We ran PBEsol on BiPt3IrHfSc3Sb3(11-23) in No. 160 (remark: may be polar) and found that its surface energy is 1.6 J/m2. We ran r²SCAN on MgRbP in No. 129 and found that its formation energy is -0.8 eV/atom. When rutile-type VF2 is calculated with r²SCAN+U+rVV10, the density is 3.98 g/cm³. When it is measured, the density is 3960 kg/m³ (tetragonal). When GaIr2Fe5 in No. 123 is calculated with r²SCAN, the magnetic moment is 2.0 μB/atom. We ran HSE06 on AuYTl2S3 in No. 15 and found that its computed band gap is 0.8 eV. When GaW2 in No. 63 is calculated with r²SCAN, the density is 14.71 g/cm³, the cohesive energy is 6.08 eV/atom and the states at Fermi level is 0.325 per eV per atom. When orthorhombic ZnSiN2 in Pna21 is calculated with HSE06, the computed band gap is 4.8 eV. We ran r²SCAN+D4 on TeS in No. 152 and found that its density is 4.53 g/cm³ and its energy above competing phases is 50 meV/atom. When Ag4Ca3Si3 in No. 38 is calculated with r²SCAN, the volume is 20 Å³/atom. When AuGeSe3 in No. 2 is calculated with r²SCAN+rVV10, the density is 5.95 g/cm³, the energy above competing phases is 25 meV/atom and the cohesive energy is 3.39 eV/atom. We ran r²SCAN+rVV10 on SbB2O2F5 in No. 1 and found that its volume is 13 Å³/atom. We ran r²SCAN+rVV10 on MoCrGaTe4 in No. 2 and found that its volume is 29 Å³/atom. We ran r²SCAN+U on Ni2FeSbO6 in R3 and found that its shear modulus is 87 GPa and its Young's modulus is 227 GPa. We ran a test of r²SCAN's magnetic order (no splitting calculated) on VFeCuO5 in No. 58 (remark: not an altermagnet) and found that its mean altermagnetic splitting in HSE06 is 0.000 eV. When MnAl3N4 in Pm is calculated with r²SCAN, the computed band gap is 0.0 eV. When PdReP2 in No. 31 is calculated with r²SCAN+rVV10, the computed band gap is 0.0 eV.